Computed values

- MnP-type NiSi (Pnma), Mn on Ni's site next to a vacancy of Ni, in the lowest form on its migration path: PBEsol (remark: a rival form or path lies close; not checked against measurements) P_min, lowest principal value of the elastic dipole tensor Pij (P > 0 for expansion) -7.5 eV, intermediate eigenvalue of the elastic dipole tensor (positive for lattice expansion) -4.5 eV, largest principal value of the elastic dipole tensor (positive for lattice expansion) -1.8 eV
- wurtzite Al0.67Sc0.33N alloyed with Ga at 16.7% of the cation sites, stress-free, Al24Sc16Ga8N48 SQS supercell, one configuration: r²SCAN+rVV10 mean basal-plane Born effective charge of N (⊥ c) -2.77 e, mean transverse (Born) effective charge Z*T of N for displacement and polarization along c -2.93 e
- dissociation of adsorbed AlH3(N(CH3)3) into adsorbed AlH2(N(CH3)3) and an adsorbed H atom on the Al/Rh-terminated (110) surface of RhAl: optB88-vdW//rev-vdW-DF2 (remark: the same calculation in rev-vdW-DF2 missed its lab check; it probably has a faster way to split) activation energy (Ea) relative to the adsorbed reactant state 0.08 eV, ETS relative to the gas-phase reactant -2.95 eV
- zircon-type HfSiO4, (V_{O} + H_{i}) complex, charge -2, spin 1/2, about C1 symmetry, nucleus: Si with 3 O at 1.70 to 1.72 Å, 2.7 Å from the atom with the most spin: HSE06 (remark: the isotropic part lacks core polarization) ²⁹Si a_iso 51.3 MHz, silicon-29 dipolar hyperfine coupling constant (A∥ − A_iso)/2 -6.69 MHz
- the reaction cyclo[CH(SiH3)CHCHCHCH]* → (Cp)* + SiH3* on Si-terminated MnP-type RhSi(011) (axes b < a < c): harmonic transition-state theory on optB88-vdW//rev-vdW-DF2 (remark: the same calculation in rev-vdW-DF2 missed its lab check on barriers; it probably has a faster way to split; only an estimate, as no saddle converged) log10(k_rev/s⁻¹) at 300 °C, per site at unit coverages 4.9, log10 γ at 300 °C, γ = reaction probability per gas-surface collision 0.0
- gaseous V(SiH3)3, name: tris(silyl)vanadium: ωB97X-D3(BJ) charge on the V atom from Hirshfeld population analysis (HPA) 0.16 e, least positive Hirshfeld charge on one silyl ligand -0.21 e, most positive Hirshfeld charge on one silyl ligand 0.03 e, Hirshfeld spin population on the V atom 1.85, lowest Hirshfeld spin population on one silyl ligand 0.04, highest Hirshfeld spin population on one silyl ligand 0.05
- germanium monolayer on silicon (001)-(2×1), hydrogen-passivated away from the reaction site, reaction AsHC(CH3)3* → AsH2* + CH2C(CH3)2(g) (β-hydride elimination; the group's β H atom goes to the As atom that bore the alkyl) at the two atoms of one dimer (Ge-AsHC(CH3)3 and Ge-H), surface supercell of 2.36 nm²: RPBE//r²SCAN+rVV10 (remark: not checked against measurements; a lower path may exist; a structure isn't fully relaxed) ΔE‡ 1.78 eV, ΔE‡_rev (adsorbed products) 1.27 eV
- AuAl2 (Fm-3m, No. 225), 0.2 atomic percent excess gold: RPBE + transition-state theory with r²SCAN vibrations (remark: the same calculation in r2SCAN missed its lab check on diffusion in compounds; a lower path may exist) Arrhenius activation energy of the Au net-transport diffusion coefficient (not the tracer one) at 300 °C 1.59 eV, log10 of the mass-transport (non-tracer) diffusion coefficient of Au in cm²/s at 100 °C -25.0, log10 of the mass-transport (non-tracer) diffusion coefficient of Au in cm²/s at 300 °C -17.6, log10 of the mass-transport (non-tracer) diffusion coefficient of Au in cm²/s at 400 °C -15.5
- otherwise uncovered (11-20) surface of GaN, reaction CH3* → CH2* + H* (decomposition of an adsorbed fragment; the group's H moves to a surface N atom that is three or more bonds from its site, and its C atom bonds to a surface Ga atom that is two bonds from its site) at two bonded surface atoms (Ga-CH3 and N-H), surface supercell of 1.14 nm²: r²SCAN+rVV10 (remark: this method missed its lab check on barriers; a structure isn't fully relaxed) ΔE‡ 2.26 eV, reverse barrier 0.68 eV
- pair of neutral Rh and Bi atoms in vacuum, lowest of the calculated electronic states: scalar-relativistic r²SCAN energy spacing of the two most stable electronic configurations identified at an interatomic distance of 0.5 Å 0.52 eV, energy spacing of the two most stable electronic configurations identified at an interatomic distance of 0.7 Å 0.89 eV, energy spacing of the two most stable electronic configurations identified at an interatomic distance of 0.8 Å 0.95 eV, energy spacing of the two most stable electronic configurations identified at an interatomic distance of 0.9 Å 0.57 eV, energy spacing of the two most stable electronic configurations identified at an interatomic distance of 1 Å 0.78 eV, energy spacing of the two most stable electronic configurations identified at an interatomic distance of 1.1 Å 0.56 eV
- polar orthorhombic (Pca21) HfO2 with Ce on 6.25% of the cation sites, (001) film at +3% biaxial strain, one quasi-random Hf30Ce2O64 cell, single domain, axis 1 the long one and 3 along the polarization as counted from fluorite: r²SCAN+rVV10 piezoelectric tensor component e33 at fixed internal coordinates 0.55 C m⁻², ionic contribution to the piezoelectric coefficient e33 -3.15 C m⁻², clamped-ion C33 414 GPa
- amorphous 1:4:1 indium-gallium-zinc oxide, Ga atom (bonded to 4 O; 2.92 Å from the defect) at an O vacancy (charge +2; the missing O was bonded to 1 In and 2 Ga; nearest metals Ga at 2.4 Å, In at 2.5 Å, Ga at 2.9 Å, Ga at 2.9 Å and Ga at 3.3 Å): r2SCAN (remark: such values missed their lab check; a learned potential made the glass) ⁷¹Ga quadrupolar coupling constant C_Q 54.6 MHz, η (EFG) 0.20